{"compound": "SrNdGaO4(010) surface", "space_group": "Cmcm, #63", "system": "against: CdTe", "method": "band alignment in G0W0 (on r2SCAN's bands)", "remark": "about 1.7 eV less on a face of like energy; the crystal distorts in a learned potential; 4f levels left out", "barrier for electrons from CdTe by G0W0 at the most stable face [eV]": 3.95}
{"compound": "Sr4Sm4Ga3AlO16(110) surface", "space_group": "Cm, #8", "method": "band alignment in G0W0 (on r2SCAN's bands)", "remark": "about 0.8 eV more on a face of like energy; 4f levels left out", "barrier for electrons from CdTe by G0W0 at the most stable face [eV]": 3.06}